Within r2SCAN, Ge3Tc2Th3 (space group Cmcm, no. 63) is found to have a formation energy of -0.6 eV/atom.

Within r2SCAN, Ti2SnC MAX phase (space group P63/mmc) is found to have a formation energy of -0.8 eV/atom.